crystal & system & theory & remark & ground-state q_Bader(Hf) [e] & Bader charge on core-ionised Hf, counting the hole's positive charge [e] \\
\hline
clean monoclinic HfO2(001) surface & surface Hf atom (bonded to 4 O, and to 2 F of the adsorbate; 0.8 Å below the adsorbate-free surface's top heavy atom) beside intact adsorbed SiF4, at a coverage of 0.95/nm² & r²SCAN on r²SCAN+rVV10 geometries & the surface is metastable, as it has a lower form; at best metastable, as a reacted form is lower; a bond of the surface opens & 2.57 & 2.74 \\